Na₃YBi₂S₆ in C2/m, monoclinic by DFT (r2SCAN) → dNN(Y–S) 2.76 Å, dNN(Bi–S) 2.82 Å, dNN(Na–S) 2.91 Å
Y₃Co₇Zn₂ in R3̄m, rhombohedral by DFT (r2SCAN) → closest Co–Co contact distance 2.49 Å, dNN(Co–Zn) 2.52 Å, dNN(Y–Co) 2.89 Å, dNN(Y–Zn) 2.90 Å